DFT results

At the PET-MAD-S 1.6+D3(BJ) (machine-learned potential) level, BeGeI6KNa (space group R3) shows a formation energy of -1.11 eV/atom.